Simulation summary

At the rev-vdW-DF2 level, Sn4S5O (Cm, no. 8) (remark: doubtful: it includes the strain energy of another functional's geometry) shows an energy of mixing from Sn2O3 and Sn2S3 in the C2/m structure of 43.04 meV/atom.